First-principles data

r²SCAN predicts that Fe₁₂BP₅ (space group P6̄2m) has a magnetic moment of 1.2 μB/atom.
r²SCAN gives Nb₆Mn₆ZnGaSi₄ (space group C2/m) a cell volume per atom of 14 A^3/atom.
diffusion Monte Carlo on cohesion (with LDA's fixed nodes, against r2SCAN+rVV10) predicts that Y₃O₃TeCl (space group P4/nmm) has a cohesive energy correction ΔE_coh from diffusion quantum Monte Carlo of -0.08 eV per atom.
r²SCAN predicts that PbAlF7 (space group P-1) has a formation energy per atom of -2.8 eV per atom.
r²SCAN predicts that MoRh₆Pd (space group P6̄m2) has a formation energy per atom of -0.1 eV per atom.
r²SCAN gives TiSn₂ (space group Fddd) a magnetic moment of 0.0 μB/atom.
r2SCAN+rVV10 predicts that Ba₅Ti₄Ge(BO₃)₁₀ (space group R3̄) has a bulk modulus B_0 of 108 GPa.
r²SCAN gives the Li₂VMo₃N₆ (0001) surface (space group P6₃22) a γ_surf of 2.3 J/m^2.
HSE06+D3 predicts that Al₂CO₅ (space group P1̄) has a computed energy band gap of 7.3 eV.
r²SCAN gives Fe₃ReO₈ (space group P1) an elastic shear modulus of 11 GPa and an E-modulus of 28 GPa.
r²SCAN gives InTa3N6 (space group Pbca) a D_calc of 9.97 g cm⁻³, a ΔE vs. competing phases of 244 meV/atom, a cohesion energy of 6.29 eV per atom and a DOS(E_F) of 0.11 per eV per atom.
r²SCAN predicts that InSbO₄ (space group Pbcn) (spin polarisation off) has a cell volume per atom of 12 A^3/atom.
HSE06 gives ordered Ba₀.₅Sr₀.₅ZrO₃ (space group I4̄2m) a computed direct gap E_g^dir of 5.06 eV.
r²SCAN gives Zn₂ZrO₄ (space group Pbca) a formation energy per atom of -2.4 eV per atom.
r2SCAN+rVV10 predicts that the SiN₂ (100) surface (space group Pa3̄) has an ionization potential (IP) of 6.1 eV.
r²SCAN gives MgMn2Al (space group Fm-3m) an elastic shear modulus of 51 GPa and an E-modulus of 124 GPa.
r²SCAN gives Cs₄AgAu₃ (space group Im3̄m) a cell volume per atom of 40 A^3/atom.
r2SCAN+U predicts that Mo₂OF₄ (space group Cc) has a bulk modulus B_0 of 76 GPa.
r²SCAN gives spinel Co₃S₄ a maximum atomic magnetic moment μ_max of 2.02 Bohr magnetons, a volume magnetization μ_0M of 0.00 T and an energy gain of the FM state over the most stable alternative spin configuration of -123 meV per magnetic atom.
r²SCAN gives the CuAu-type CuGaSe₂ (112) surface a γ_surf of 0.4 J/m^2.
r2SCANh gives MgFeSb₄O₁₂ (space group Cmmm) a r²SCANh bandgap E_g of 0.09 eV.
r2SCAN+rVV10 gives the Ag₃SbS₄ (110) surface (space group I4̄2m) a γ_surf of 0.5 J/m^2.
PBEsol predicts that Na₂FeN₂ (space group Ibam) has a maximum atomic magnetic moment μ_max of 1.27 Bohr magnetons, a volume magnetization μ_0M of 0.00 T, an absolute value of the spin polarization at E_F of 0.00 % and an energy gain of the FM state over the most stable alternative spin configuration of -34 meV per magnetic atom.
r²SCAN predicts that LiMgSc₅V₂N₈ (space group R3m) has a cell volume per atom of 11 A^3/atom.
r²SCAN predicts that Cu₂RuO₆ (space group P4₂/mnm) has a magnetic moment of 0.0 μB/atom.
HSE06 gives BaPdAl₂O₅ (space group C2) a magnetic moment of 0.0 μB/atom.
r²SCAN gives GeIr₂O₆ (space group P4̄2₁m) a formation energy per atom of -1.2 eV per atom.
r2SCAN+U+rVV10 gives Fe₃O₃(OH)₃·H₂O (space group P2₁) a maximum atomic magnetic moment μ_max of 3.93 Bohr magnetons, a volume magnetization μ_0M of 0.00 T and an energy gain of the FM state over the most stable alternative spin configuration of -174 meV per magnetic atom.
r2SCAN+U+rVV10 predicts that ZnFeOCl₃ (space group P2₁/c) has a bulk modulus B_0 of 14 GPa.
HSE06 predicts that Al₁₂O₁₇ (space group Cmcm) has a formation energy per atom of -3.0 eV per atom.
r²SCAN predicts that CaFeZnAs₂ (space group P4/nmm) has a formation energy per atom of -0.6 eV per atom.
r2SCAN+rVV10 gives Pt₃InAs₅ (space group Pca2₁) a D_calc of 10.57 g cm⁻³, a ΔE vs. competing phases of 110 meV/atom, a cohesion energy of 4.52 eV per atom and a DOS(E_F) of 0.29 per eV per atom.